Relaxed structures from a DFT study of these cases:
- a Ga vacancy with added H near the interface of pseudomorphic Al0.25Ga0.75N on GaN(0001)
- a Ga vacancy near the interface of pseudomorphic Al0.25Ga0.75N on GaN(0001)

They can include metastable forms and reference structures, such as a clean host or a free molecule. Learned potentials proposed many of the starting structures, and made any amorphous part.

A periodic cell (Al20Ga139HN160, charge +2), relaxed in r2SCAN:
320
Lattice="12.7344 0 0 0 11.0283 0 0 0 25.7721" pbc="T T T"
N 0.01 1.848 0.717
N 3.194 1.846 0.671
N 6.377 1.852 0.713
N 9.56 1.85 0.667
N 1.601 4.602 0.717
N 4.789 4.604 0.709
N 7.966 4.605 0.711
N 11.152 4.602 0.71
N 0.01 7.359 0.672
N 3.196 7.361 0.716
N 6.378 7.36 0.668
N 9.559 7.362 0.714
N 1.605 10.116 0.72
N 4.785 10.116 0.715
N 7.969 10.117 0.714
N 11.149 10.117 0.718
Ga 1.606 0.93 1.344
Ga 4.781 0.929 1.341
Ga 7.973 0.931 1.339
Ga 11.145 0.931 1.341
Ga 3.195 3.678 1.341
Ga 9.559 3.679 1.342
Ga 1.597 6.444 1.343
Ga 4.792 6.443 1.344
Ga 7.963 6.444 1.345
Ga 11.156 6.443 1.341
Ga 0.009 9.191 1.343
Ga 6.377 9.191 1.344
Ga 0.008 3.684 1.352
Ga 6.377 3.686 1.355
Ga 3.195 9.197 1.356
Ga 9.559 9.198 1.355
N 1.598 0.921 3.298
N 4.779 0.919 3.297
N 7.965 0.92 3.296
N 11.145 0.922 3.296
N 0.004 3.678 3.303
N 3.19 3.676 3.297
N 6.372 3.679 3.307
N 9.554 3.676 3.298
N 1.596 6.436 3.299
N 4.783 6.436 3.3
N 7.96 6.436 3.3
N 11.148 6.436 3.297
N 0.004 9.189 3.297
N 3.19 9.19 3.309
N 6.372 9.187 3.3
N 9.554 9.191 3.307
Ga 0.004 1.838 3.931
Ga 3.188 1.838 3.932
Ga 6.372 1.838 3.928
Ga 9.555 1.839 3.933
Ga 1.596 4.596 3.93
Ga 4.779 4.598 3.935
Ga 7.965 4.598 3.935
Ga 11.146 4.596 3.93
Ga 0.004 7.353 3.934
Ga 3.189 7.351 3.936
Ga 6.372 7.353 3.941
Ga 9.554 7.351 3.935
Ga 1.595 10.11 3.931
Ga 4.782 10.109 3.935
Ga 7.962 10.11 3.934
Ga 11.148 10.111 3.93
N 0 1.832 5.89
N 3.183 1.832 5.89
N 6.368 1.832 5.887
N 9.552 1.832 5.891
N 1.59 4.589 5.889
N 4.774 4.593 5.898
N 7.96 4.593 5.898
N 11.143 4.59 5.888
N -0.001 7.347 5.891
N 3.185 7.344 5.899
N 6.367 7.346 5.904
N 9.548 7.344 5.897
N 1.59 10.103 5.89
N 4.779 10.101 5.898
N 7.956 10.101 5.896
N 11.144 10.103 5.889
Ga 1.589 0.912 6.519
Ga 4.774 0.914 6.515
Ga 7.959 0.914 6.516
Ga 11.144 0.911 6.52
Ga 3.179 3.669 6.516
Ga 6.367 3.667 6.515
Ga 9.555 3.669 6.517
Ga 12.733 3.669 6.52
Ga 1.587 6.425 6.519
Ga 4.776 6.429 6.531
Ga 7.957 6.428 6.531
Ga 11.143 6.425 6.518
Ga 3.18 9.185 6.517
Ga 6.368 9.182 6.531
Ga 9.553 9.185 6.517
Ga 12.733 9.184 6.522
N 1.585 0.906 8.48
N 4.769 0.908 8.476
N 7.957 0.907 8.477
N 11.141 0.903 8.481
N 3.172 3.662 8.477
N 6.362 3.658 8.479
N 9.552 3.663 8.479
N 12.727 3.664 8.485
N 1.579 6.42 8.482
N 4.773 6.425 8.511
N 7.949 6.423 8.509
N 11.137 6.42 8.479
N 3.174 9.18 8.482
N 6.365 9.172 8.511
N 9.551 9.178 8.481
N 12.728 9.175 8.486
Ga 3.174 1.823 9.103
Ga 6.362 1.817 9.102
Ga 9.552 1.823 9.101
Ga 12.729 1.825 9.109
Ga 1.583 4.582 9.109
Ga 4.765 4.568 9.093
Ga 7.958 4.568 9.095
Ga 11.139 4.587 9.114
Ga 3.161 7.344 9.098
Ga 6.362 7.338 9.135
Ga 9.557 7.343 9.102
Ga 12.723 7.339 9.114
Ga 1.58 10.099 9.11
Ga 4.761 10.103 9.096
Ga 7.969 10.102 9.102
Ga 11.141 10.096 9.116
N 3.171 1.814 11.065
N 6.359 1.807 11.066
N 9.553 1.816 11.06
N 12.725 1.818 11.073
N 1.581 4.58 11.075
N 4.755 4.555 11.059
N 7.957 4.552 11.06
N 11.132 4.591 11.082
N 3.146 7.338 11.067
N 9.554 7.338 11.068
N 12.711 7.334 11.082
N 1.577 10.091 11.075
N 4.755 10.1 11.063
N 7.973 10.102 11.071
N 11.133 10.086 11.084
N 6.357 7.329 11.202
Ga 4.693 6.375 11.638
Ga 6.364 9.248 11.648
Ga 1.579 0.899 11.704
Ga 4.759 0.908 11.702
Ga 7.964 0.915 11.698
Ga 11.138 0.896 11.705
Ga 3.157 3.641 11.699
Ga 6.355 3.643 11.676
Ga 9.559 3.642 11.698
Ga 12.721 3.657 11.695
Ga 1.555 6.413 11.709
Ga 8.019 6.368 11.654
Ga 11.128 6.421 11.736
Ga 3.166 9.178 11.693
Ga 9.552 9.163 11.72
Ga 12.725 9.171 11.714
N 6.344 3.642 13.625
N 12.717 3.659 13.648
N 1.613 0.913 13.67
N 4.737 0.898 13.672
N 7.987 0.92 13.663
N 11.107 0.905 13.669
N 3.167 3.612 13.669
N 9.548 3.611 13.656
N 1.526 6.432 13.681
N 4.758 6.415 13.655
N 7.923 6.389 13.662
N 11.108 6.449 13.723
Al 6.352 7.322 13.652
N 9.535 9.139 13.688
N 12.726 9.132 13.68
N 3.18 9.167 13.651
N 6.373 9.154 13.658
Al 3.175 1.804 14.263
Ga 6.357 1.805 14.272
Al 9.556 1.813 14.264
Ga 12.726 1.817 14.282
Ga 7.945 4.529 14.258
Ga 1.573 4.571 14.278
Ga 4.761 4.555 14.25
Ga 11.126 4.578 14.288
Ga 3.146 7.336 14.263
Al 12.691 7.337 14.287
Ga 1.581 10.09 14.286
Ga 4.772 10.075 14.288
Ga 7.971 10.106 14.282
Ga 11.137 10.084 14.295
Ga 9.464 7.316 14.384
N 3.197 1.79 16.161
N 6.354 1.843 16.231
N 9.57 1.818 16.157
N 0.008 1.86 16.24
N 7.921 4.435 16.188
N 1.558 4.56 16.24
N 4.801 4.553 16.215
N 11.167 4.572 16.245
N 12.661 7.338 16.185
N 3.16 7.366 16.23
N 4.814 9.995 16.25
N 1.641 10.062 16.245
N 8.022 10.129 16.232
N 11.116 10.072 16.251
N 9.36 7.392 16.442
H 7.894 5.466 16.496
Ga 3.149 3.605 16.847
Al 6.354 3.633 16.833
Ga 9.571 3.638 16.834
Al 12.727 3.661 16.847
Ga 1.594 0.897 16.852
Ga 4.785 0.883 16.854
Ga 11.149 0.911 16.854
Ga 7.979 0.957 16.85
Ga 4.498 6.253 16.949
Ga 1.504 6.413 16.855
Ga 11.073 6.404 16.901
Ga 0.001 9.175 16.865
Al 3.202 9.172 16.858
Al 9.548 9.238 16.901
Ga 6.5 9.254 16.943
N 7.971 6.99 17.068
N 8.013 6.646 18.564
N 0.016 3.692 18.733
N 6.381 3.704 18.709
N 3.203 9.202 18.738
N 1.64 0.948 18.802
N 4.758 0.953 18.799
N 8.008 0.971 18.799
N 11.129 0.967 18.804
N 3.202 3.652 18.793
N 9.574 3.66 18.78
N 1.578 6.464 18.8
N 4.84 6.473 18.782
N 11.196 6.47 18.828
N 0.018 9.167 18.813
N 6.386 9.211 18.837
N 9.581 9.264 18.769
Ga 7.989 4.652 19.298
Al 3.196 1.847 19.415
Ga 0.018 1.863 19.42
Ga 6.387 1.866 19.417
Al 9.57 1.865 19.414
Ga 1.597 4.601 19.422
Ga 4.806 4.58 19.431
Ga 11.168 4.605 19.424
Al 0.02 7.371 19.427
Ga 3.181 7.392 19.439
Al 6.408 7.407 19.36
Ga 9.609 7.437 19.415
Ga 1.611 10.122 19.424
Ga 4.768 10.136 19.437
Ga 11.174 10.149 19.439
Ga 8.002 10.159 19.457
N 6.398 7.364 21.242
N 3.202 1.855 21.295
N 9.565 1.863 21.294
N 7.943 4.631 21.277
N 0.022 7.371 21.305
N 0.019 1.894 21.369
N 6.385 1.903 21.36
N 1.577 4.592 21.367
N 4.822 4.597 21.358
N 11.194 4.594 21.367
N 3.206 7.406 21.369
N 9.568 7.417 21.355
N 1.645 10.106 21.371
N 4.759 10.108 21.375
N 8.009 10.118 21.387
N 11.133 10.115 21.382
Ga 1.615 0.939 21.985
Ga 4.787 0.947 21.986
Ga 11.152 0.95 21.988
Ga 7.983 0.954 21.99
Al 0.016 3.691 21.984
Ga 3.197 3.682 21.985
Al 6.396 3.708 21.952
Ga 9.558 3.7 21.955
Ga 1.602 6.449 21.989
Ga 4.811 6.457 21.97
Ga 7.975 6.462 21.968
Ga 11.168 6.455 21.979
Ga 0.02 9.201 21.992
Al 3.2 9.21 21.99
Ga 6.386 9.196 21.974
Al 9.573 9.216 21.988
N 6.389 3.697 23.843
N 1.642 0.953 23.932
N 4.757 0.955 23.931
N 8.006 0.956 23.933
N 11.12 0.957 23.934
N 3.201 3.65 23.929
N 0.014 3.691 23.869
N 9.556 3.656 23.91
N 1.574 6.466 23.933
N 4.83 6.47 23.917
N 7.938 6.469 23.914
N 11.19 6.469 23.926
N 0.015 9.164 23.937
N 3.198 9.203 23.872
N 6.381 9.159 23.921
N 9.565 9.204 23.87
Ga 0.014 1.857 24.542
Al 3.198 1.851 24.55
Ga 6.382 1.864 24.536
Al 9.562 1.858 24.544
Ga 1.602 4.605 24.543
Ga 4.799 4.607 24.531
Ga 7.969 4.611 24.536
Ga 11.156 4.606 24.533
Al 0.014 7.365 24.55
Ga 3.201 7.369 24.541
Al 6.383 7.365 24.546
Ga 9.565 7.371 24.539
Ga 1.61 10.12 24.545
Ga 4.787 10.12 24.539
Ga 7.976 10.121 24.538
Ga 11.152 10.123 24.543

A periodic cell (Al20Ga139HN160, charge +1, net moment 1 μB), relaxed in r2SCAN:
320
Lattice="12.7344 0 0 0 11.0283 0 0 0 25.7721" pbc="T T T"
N 0.015 1.845 0.715
N 3.199 1.844 0.662
N 6.381 1.849 0.702
N 9.563 1.846 0.664
N 1.606 4.6 0.711
N 4.794 4.602 0.699
N 7.971 4.601 0.706
N 11.157 4.599 0.71
N 0.016 7.357 0.668
N 3.203 7.359 0.705
N 6.384 7.358 0.659
N 9.565 7.36 0.71
N 1.61 10.114 0.712
N 4.79 10.114 0.704
N 7.973 10.115 0.707
N 11.155 10.115 0.714
Ga 1.612 0.928 1.339
Ga 4.785 0.928 1.333
Ga 7.976 0.929 1.335
Ga 11.149 0.928 1.34
Ga 3.2 3.676 1.335
Ga 6.38 3.683 1.347
Ga 9.563 3.676 1.34
Ga 1.603 6.442 1.338
Ga 4.797 6.441 1.336
Ga 7.968 6.442 1.339
Ga 11.162 6.441 1.339
Ga 0.014 9.19 1.34
Ga 3.2 9.195 1.348
Ga 6.38 9.189 1.337
Ga 0.014 3.682 1.351
Ga 9.563 9.196 1.351
N 1.598 0.921 3.294
N 4.779 0.92 3.29
N 7.965 0.921 3.292
N 11.144 0.921 3.296
N 0.003 3.678 3.302
N 3.189 3.676 3.291
N 6.372 3.677 3.299
N 9.554 3.675 3.295
N 1.595 6.436 3.293
N 4.783 6.435 3.292
N 7.961 6.435 3.294
N 11.148 6.435 3.295
N 0.004 9.189 3.295
N 3.189 9.191 3.3
N 6.372 9.188 3.292
N 9.554 9.191 3.302
Ga 0.003 1.838 3.932
Ga 3.188 1.839 3.932
Ga 6.371 1.838 3.93
Ga 9.553 1.839 3.937
Ga 1.596 4.596 3.93
Ga 4.779 4.596 3.931
Ga 7.963 4.596 3.934
Ga 11.145 4.596 3.934
Ga 0.003 7.353 3.936
Ga 3.188 7.351 3.931
Ga 6.371 7.353 3.936
Ga 9.554 7.352 3.934
Ga 1.594 10.11 3.932
Ga 4.78 10.11 3.93
Ga 7.962 10.11 3.932
Ga 11.146 10.11 3.934
N 3.178 1.834 5.887
N 6.363 1.834 5.888
N 9.545 1.834 5.894
N 12.727 1.834 5.89
N 1.585 4.592 5.888
N 4.771 4.592 5.889
N 7.954 4.592 5.891
N 11.135 4.592 5.892
N 3.177 7.347 5.889
N 6.362 7.348 5.893
N 9.544 7.347 5.892
N 12.726 7.348 5.893
N 1.584 10.104 5.889
N 4.771 10.104 5.888
N 7.954 10.104 5.89
N 11.136 10.104 5.892
Ga 1.584 0.914 6.521
Ga 4.769 0.914 6.52
Ga 7.953 0.912 6.525
Ga 11.136 0.912 6.527
Ga 3.176 3.672 6.52
Ga 6.362 3.672 6.524
Ga 9.544 3.672 6.529
Ga 12.726 3.672 6.525
Ga 1.583 6.429 6.525
Ga 4.768 6.429 6.524
Ga 7.953 6.428 6.528
Ga 11.133 6.429 6.529
Ga 3.176 9.186 6.522
Ga 6.362 9.186 6.526
Ga 9.544 9.184 6.529
Ga 12.726 9.185 6.528
N 1.575 0.91 8.479
N 4.76 0.91 8.477
N 7.946 0.904 8.483
N 11.127 0.905 8.486
N 3.166 3.668 8.477
N 6.355 3.667 8.486
N 9.536 3.668 8.491
N 12.716 3.668 8.486
N 1.57 6.426 8.484
N 4.758 6.427 8.484
N 7.942 6.424 8.489
N 11.121 6.426 8.49
N 3.166 9.183 8.482
N 6.354 9.18 8.488
N 9.534 9.176 8.493
N 12.715 9.179 8.488
Ga 3.166 1.829 9.107
Ga 6.353 1.824 9.109
Ga 9.536 1.826 9.113
Ga 12.718 1.827 9.115
Ga 1.575 4.587 9.114
Ga 4.756 4.586 9.107
Ga 7.945 4.588 9.123
Ga 11.126 4.59 9.123
Ga 3.161 7.343 9.111
Ga 6.351 7.342 9.117
Ga 9.53 7.339 9.13
Ga 12.711 7.342 9.123
Ga 1.571 10.102 9.114
Ga 4.759 10.101 9.111
Ga 7.945 10.097 9.124
Ga 11.124 10.096 9.126
N 3.16 1.827 11.063
N 6.347 1.815 11.067
N 9.53 1.82 11.07
N 12.709 1.823 11.076
N 1.569 4.585 11.074
N 4.747 4.584 11.067
N 7.939 4.588 11.093
N 11.118 4.593 11.088
N 3.149 7.338 11.072
N 6.341 7.337 11.085
N 9.512 7.329 11.103
N 12.693 7.336 11.087
N 1.559 10.099 11.073
N 4.753 10.096 11.072
N 7.939 10.088 11.092
N 11.111 10.087 11.092
Ga 1.57 0.909 11.707
Ga 4.748 0.908 11.699
Ga 7.939 0.903 11.708
Ga 11.12 0.901 11.711
Ga 3.157 3.662 11.703
Ga 6.336 3.654 11.681
Ga 9.536 3.653 11.705
Ga 12.711 3.663 11.7
Ga 1.555 6.421 11.71
Ga 4.738 6.42 11.691
Ga 7.921 6.42 11.735
Ga 11.103 6.424 11.743
Ga 3.153 9.18 11.691
Ga 6.338 9.179 11.705
Ga 9.524 9.162 11.733
Ga 12.709 9.174 11.719
N 6.327 3.645 13.624
N 3.147 9.181 13.638
N 1.6 0.928 13.67
N 4.714 0.924 13.659
N 7.966 0.91 13.674
N 11.091 0.905 13.674
N 3.157 3.633 13.666
N 9.537 3.609 13.664
N 12.706 3.664 13.651
N 1.508 6.439 13.674
N 4.75 6.439 13.664
N 11.095 6.446 13.737
N 6.33 9.142 13.683
N 9.514 9.133 13.709
N 12.704 9.136 13.683
N 7.85 6.426 13.756
Ga 7.926 4.528 14.246
Al 6.278 7.351 14.244
Al 3.16 1.833 14.268
Ga 6.336 1.811 14.273
Al 9.533 1.804 14.269
Ga 12.712 1.822 14.283
Ga 1.566 4.584 14.283
Ga 4.75 4.579 14.271
Ga 11.117 4.573 14.296
Ga 3.125 7.35 14.279
Al 12.688 7.34 14.293
Ga 1.56 10.102 14.285
Ga 4.728 10.106 14.279
Ga 7.929 10.09 14.3
Ga 11.116 10.082 14.3
Ga 9.456 7.306 14.384
N 6.34 1.838 16.23
N 9.544 1.775 16.163
N 3.18 1.854 16.163
N 12.723 1.863 16.241
N 7.925 4.368 16.173
N 1.554 4.575 16.239
N 4.828 4.627 16.224
N 12.691 7.339 16.189
N 3.147 7.396 16.229
N 1.596 10.094 16.242
N 4.708 10.089 16.228
N 11.166 4.556 16.255
N 7.941 10.031 16.253
N 11.087 10.054 16.257
H 7.917 5.369 16.482
N 9.432 7.33 16.528
Ga 1.597 0.928 16.845
Ga 4.75 0.907 16.842
Ga 7.932 0.89 16.842
Al 6.329 3.632 16.822
Ga 9.576 3.596 16.834
Al 0.008 3.661 16.846
Ga 3.193 3.697 16.837
Ga 1.582 6.429 16.85
Ga 4.856 6.554 16.759
Ga 6.296 9.067 16.788
Al 3.156 9.194 16.832
Ga 11.14 0.898 16.851
Ga 11.17 6.382 16.926
Al 9.522 9.233 16.916
Ga 12.724 9.175 16.866
N 8.207 6.822 17.143
N 8.138 6.616 18.572
N 0.031 3.684 18.735
N 6.398 3.703 18.705
N 4.881 6.478 18.74
N 3.203 9.202 18.721
N 1.648 0.95 18.8
N 4.763 0.953 18.796
N 8.007 0.952 18.793
N 11.138 0.958 18.804
N 9.591 3.642 18.784
N 3.216 3.656 18.79
N 1.607 6.461 18.803
N 0.024 9.162 18.818
N 6.387 9.169 18.758
N 9.593 9.252 18.78
N 11.253 6.45 18.851
Ga 8.005 4.591 19.33
Al 6.417 7.391 19.334
Al 9.572 1.839 19.407
Ga 0.03 1.857 19.415
Al 3.207 1.854 19.402
Ga 6.386 1.859 19.402
Ga 1.618 4.602 19.411
Ga 4.81 4.622 19.375
Ga 11.19 4.587 19.431
Al 0.069 7.367 19.432
Ga 3.236 7.372 19.385
Ga 9.694 7.436 19.446
Ga 1.625 10.12 19.413
Ga 4.788 10.117 19.391
Ga 7.974 10.128 19.412
Ga 11.185 10.146 19.439
N 6.433 7.355 21.223
N 3.212 1.852 21.288
N 9.574 1.853 21.29
N 4.838 4.597 21.332
N 7.96 4.619 21.288
N 0.045 7.368 21.312
N 3.231 7.401 21.343
N 4.777 10.099 21.347
N 0.028 1.889 21.368
N 6.395 1.897 21.351
N 1.589 4.588 21.364
N 11.207 4.584 21.375
N 9.598 7.411 21.371
N 1.657 10.103 21.365
N 8.016 10.106 21.361
N 11.145 10.111 21.383
Al 6.397 3.702 21.939
Ga 4.83 6.452 21.944
Ga 1.628 0.936 21.975
Ga 4.796 0.935 21.963
Ga 7.987 0.939 21.971
Ga 11.163 0.944 21.983
Al 0.034 3.685 21.981
Ga 3.217 3.683 21.964
Ga 9.575 3.686 21.959
Ga 1.632 6.448 21.974
Ga 11.197 6.446 21.985
Ga 7.996 6.456 21.963
Ga 0.035 9.199 21.987
Al 3.217 9.201 21.964
Ga 6.398 9.188 21.954
Al 9.581 9.216 21.98
N 6.397 3.693 23.834
N 1.65 0.95 23.927
N 4.765 0.949 23.916
N 8.014 0.95 23.921
N 11.129 0.954 23.932
N 3.212 3.647 23.918
N 9.567 3.649 23.912
N 0.025 3.686 23.868
N 1.588 6.463 23.925
N 4.844 6.466 23.901
N 7.951 6.464 23.91
N 11.204 6.463 23.931
N 0.024 9.161 23.935
N 3.209 9.199 23.855
N 6.391 9.153 23.908
N 9.573 9.203 23.866
Al 3.208 1.848 24.537
Ga 0.024 1.852 24.538
Ga 6.388 1.858 24.522
Al 9.569 1.85 24.54
Ga 1.615 4.602 24.533
Ga 4.808 4.606 24.519
Ga 7.976 4.605 24.529
Ga 11.168 4.6 24.533
Al 0.028 7.362 24.545
Ga 3.215 7.366 24.526
Al 6.393 7.361 24.535
Ga 9.576 7.368 24.534
Ga 1.622 10.117 24.535
Ga 4.796 10.115 24.524
Ga 7.981 10.117 24.529
Ga 11.161 10.119 24.538

A periodic cell (Al20Ga139HN160, charge +1, net moment 3 μB), relaxed in r2SCAN:
320
Lattice="12.7344 0 0 0 11.0283 0 0 0 25.7721" pbc="T T T"
N -0.001 1.841 0.718
N 3.183 1.839 0.672
N 6.366 1.841 0.718
N 9.55 1.839 0.673
N 1.589 4.595 0.718
N 4.776 4.595 0.717
N 7.957 4.595 0.718
N 11.143 4.595 0.717
N -0.001 7.353 0.672
N 3.183 7.355 0.717
N 6.367 7.353 0.672
N 9.55 7.355 0.718
N 1.593 10.109 0.717
N 4.773 10.109 0.717
N 7.96 10.109 0.717
N 11.14 10.109 0.717
Ga 1.596 0.923 1.344
Ga 4.769 0.923 1.344
Ga 7.963 0.923 1.344
Ga 11.137 0.923 1.344
Ga 3.183 3.671 1.344
Ga 9.55 3.671 1.345
Ga 1.586 6.437 1.344
Ga 4.78 6.437 1.345
Ga 7.953 6.437 1.346
Ga 11.147 6.437 1.345
Ga -0.001 9.185 1.344
Ga 6.366 9.185 1.345
Ga -0.001 3.677 1.356
Ga 6.366 3.677 1.357
Ga 3.183 9.191 1.356
Ga 9.55 9.191 1.356
N 1.593 0.921 3.297
N 4.772 0.921 3.298
N 7.96 0.921 3.298
N 11.14 0.921 3.298
N 3.183 3.675 3.298
N 6.366 3.677 3.306
N 9.55 3.675 3.298
N 12.733 3.677 3.305
N 1.589 6.435 3.298
N 4.776 6.435 3.298
N 7.956 6.435 3.299
N 11.143 6.435 3.298
N -0.001 9.189 3.298
N 3.183 9.191 3.305
N 6.366 9.189 3.298
N 9.55 9.191 3.306
Ga -0.001 1.838 3.934
Ga 3.182 1.839 3.937
Ga 6.366 1.838 3.934
Ga 9.55 1.839 3.937
Ga 1.592 4.596 3.934
Ga 4.774 4.596 3.935
Ga 7.959 4.596 3.935
Ga 11.141 4.596 3.935
Ga -0.001 7.353 3.938
Ga 3.183 7.352 3.934
Ga 6.366 7.353 3.938
Ga 9.55 7.352 3.935
Ga 1.59 10.111 3.934
Ga 4.775 10.111 3.934
Ga 7.957 10.111 3.935
Ga 11.143 10.111 3.934
N -0.001 1.839 5.889
N 3.182 1.839 5.891
N 6.366 1.839 5.889
N 9.55 1.839 5.891
N 1.591 4.596 5.889
N 4.774 4.596 5.89
N 7.958 4.596 5.891
N 11.141 4.596 5.89
N -0.001 7.353 5.891
N 3.183 7.353 5.89
N 6.366 7.353 5.893
N 9.55 7.353 5.891
N 1.59 10.111 5.889
N 4.775 10.11 5.89
N 7.958 10.11 5.89
N 11.142 10.11 5.89
Ga 1.59 0.92 6.523
Ga 4.774 0.92 6.522
Ga 7.957 0.92 6.522
Ga 11.142 0.92 6.523
Ga -0.001 3.677 6.522
Ga 3.182 3.677 6.522
Ga 6.366 3.677 6.523
Ga 9.55 3.677 6.523
Ga 1.591 6.434 6.522
Ga 4.774 6.434 6.523
Ga 7.958 6.434 6.524
Ga 11.141 6.434 6.523
Ga -0.001 9.192 6.523
Ga 3.182 9.191 6.522
Ga 6.366 9.192 6.523
Ga 9.55 9.191 6.523
N 1.59 0.92 8.48
N 4.774 0.92 8.479
N 7.957 0.921 8.478
N 11.142 0.92 8.479
N -0.001 3.676 8.481
N 3.181 3.677 8.478
N 6.366 3.677 8.482
N 9.549 3.677 8.48
N 1.59 6.433 8.479
N 4.774 6.435 8.481
N 7.958 6.434 8.482
N 11.141 6.435 8.48
N -0.001 9.192 8.479
N 3.181 9.192 8.481
N 6.365 9.192 8.481
N 9.55 9.191 8.483
Ga -0.001 1.838 9.112
Ga 3.182 1.839 9.109
Ga 6.365 1.837 9.11
Ga 9.55 1.838 9.108
Ga 1.592 4.596 9.111
Ga 4.771 4.595 9.107
Ga 7.959 4.596 9.11
Ga 11.142 4.596 9.108
Ga 0 7.354 9.108
Ga 3.18 7.353 9.109
Ga 6.365 7.354 9.108
Ga 9.55 7.352 9.11
Ga 1.589 10.111 9.112
Ga 4.773 10.112 9.109
Ga 7.957 10.113 9.108
Ga 11.144 10.112 9.11
N 0 1.836 11.071
N 3.181 1.839 11.066
N 6.365 1.835 11.07
N 9.55 1.838 11.065
N 1.593 4.598 11.071
N 4.769 4.595 11.067
N 7.96 4.597 11.075
N 11.142 4.596 11.067
N 0 7.354 11.065
N 3.18 7.352 11.069
N 6.366 7.354 11.071
N 9.55 7.351 11.075
N 1.588 10.111 11.072
N 4.773 10.113 11.069
N 7.956 10.115 11.067
N 11.146 10.113 11.07
Ga 1.592 0.92 11.705
Ga 4.77 0.921 11.703
Ga 7.959 0.924 11.704
Ga 11.142 0.922 11.704
Ga 0.001 3.676 11.693
Ga 3.18 3.674 11.704
Ga 6.36 3.674 11.684
Ga 9.555 3.673 11.695
Ga 1.588 6.434 11.703
Ga 4.768 6.431 11.691
Ga 7.957 6.435 11.69
Ga 11.149 6.432 11.695
Ga -0.001 9.19 11.705
Ga 3.181 9.191 11.693
Ga 6.365 9.198 11.692
Ga 9.55 9.198 11.685
N 0 3.676 13.645
N 6.36 3.676 13.636
N 3.183 9.189 13.646
N 9.547 9.198 13.637
N 1.621 0.936 13.669
N 4.742 0.938 13.668
N 7.988 0.942 13.671
N 11.111 0.939 13.668
N 3.181 3.64 13.669
N 9.556 3.642 13.66
N 4.799 6.447 13.656
N 11.176 6.448 13.66
N 1.559 6.451 13.668
N 7.928 6.452 13.686
N 6.368 9.164 13.656
N 12.732 9.155 13.67
Ga 7.958 4.593 14.244
Al 6.358 7.358 14.214
Ga 9.553 7.355 14.244
Ga 0.001 1.838 14.28
Al 3.18 1.838 14.268
Ga 6.362 1.839 14.277
Al 9.551 1.84 14.265
Ga 1.591 4.595 14.28
Ga 4.771 4.594 14.276
Ga 11.145 4.595 14.275
Al 0 7.353 14.265
Ga 3.18 7.352 14.276
Ga 1.591 10.109 14.282
Ga 4.773 10.112 14.276
Ga 7.958 10.114 14.277
Ga 11.143 10.113 14.277
N 6.164 7.471 16.097
N 3.179 1.837 16.166
N 9.556 1.831 16.167
N 0.005 1.875 16.24
N 6.356 1.861 16.24
N 7.928 4.331 16.169
N 1.56 4.577 16.241
N 4.796 4.574 16.242
N 11.183 4.574 16.241
N 0.01 7.354 16.166
N 3.175 7.386 16.239
N 9.765 7.513 16.168
N 1.624 10.09 16.242
N 4.739 10.096 16.239
N 7.989 10.103 16.242
N 11.123 10.106 16.24
Ga 1.597 0.919 16.849
Al 0.011 3.671 16.846
Ga 0.005 9.186 16.85
Al 3.18 9.189 16.845
Ga 4.753 0.921 16.853
Ga 7.962 0.936 16.852
Ga 11.152 0.931 16.854
Al 6.309 3.644 16.869
Ga 3.169 3.662 16.851
Ga 9.598 3.652 16.87
Ga 1.587 6.429 16.853
Ga 4.744 6.408 16.873
Ga 11.19 6.408 16.87
Ga 6.373 9.231 16.873
Al 9.554 9.258 16.868
H 7.959 6.434 17.826
N -0.001 3.677 18.736
N 6.357 3.677 18.745
N 3.183 9.189 18.735
N 9.547 9.2 18.744
N 1.624 0.938 18.805
N 4.739 0.939 18.806
N 7.991 0.943 18.806
N 11.111 0.94 18.806
N 3.181 3.638 18.806
N 9.556 3.638 18.812
N 4.803 6.449 18.812
N 11.18 6.448 18.811
N 1.558 6.451 18.806
N 7.928 6.452 18.849
N 6.367 9.16 18.813
N 12.733 9.152 18.805
Ga 0.003 1.846 19.42
Al 3.179 1.838 19.417
Ga 6.362 1.838 19.424
Al 9.553 1.833 19.42
Ga 1.585 4.591 19.421
Ga 4.771 4.589 19.431
Ga 7.952 4.561 19.423
Ga 11.156 4.589 19.431
Al 0.006 7.355 19.419
Ga 3.175 7.363 19.422
Al 6.34 7.369 19.42
Ga 9.578 7.376 19.422
Ga 1.597 10.107 19.416
Ga 4.76 10.111 19.422
Ga 7.963 10.115 19.431
Ga 11.145 10.112 19.423
N 3.183 1.839 21.302
N 9.55 1.839 21.303
N 0 7.353 21.302
N 6.369 7.352 21.297
N 0 1.877 21.371
N 6.366 1.877 21.373
N 1.558 4.577 21.372
N 4.806 4.577 21.377
N 7.925 4.578 21.366
N 11.175 4.577 21.377
N 3.183 7.391 21.372
N 9.549 7.391 21.366
N 1.624 10.091 21.369
N 4.742 10.09 21.372
N 7.991 10.093 21.376
N 11.109 10.091 21.372
Ga 1.598 0.923 21.982
Ga 4.766 0.924 21.984
Ga 7.965 0.926 21.987
Ga 11.137 0.924 21.984
Al 0.001 3.676 21.985
Ga 3.18 3.667 21.985
Al 6.365 3.676 21.984
Ga 9.551 3.668 21.985
Ga 1.584 6.437 21.984
Ga 4.78 6.438 21.985
Ga 7.952 6.438 21.986
Ga 11.151 6.438 21.985
Ga 0.001 9.184 21.983
Al 3.182 9.191 21.983
Ga 6.366 9.184 21.985
Al 9.551 9.193 21.984
N 1.626 0.94 23.933
N 4.74 0.94 23.934
N 7.993 0.94 23.935
N 11.107 0.94 23.934
N 3.183 3.636 23.935
N 9.549 3.637 23.934
N -0.001 3.677 23.872
N 6.367 3.677 23.871
N 1.556 6.454 23.934
N 4.81 6.455 23.933
N 7.924 6.454 23.932
N 11.176 6.455 23.933
N 6.366 9.15 23.933
N -0.001 9.151 23.933
N 3.183 9.191 23.87
N 9.55 9.19 23.87
Ga 0 1.843 24.541
Al 3.182 1.838 24.55
Ga 6.366 1.843 24.542
Ga 1.587 4.594 24.542
Ga 4.778 4.594 24.541
Ga 7.954 4.593 24.543
Ga 11.146 4.594 24.542
Al 0 7.353 24.549
Ga 3.183 7.358 24.541
Ga 9.551 7.358 24.543
Ga 1.595 10.108 24.541
Ga 4.77 10.108 24.541
Ga 7.962 10.107 24.542
Ga 11.138 10.108 24.541
Al 9.55 1.839 24.55
Al 6.366 7.353 24.551
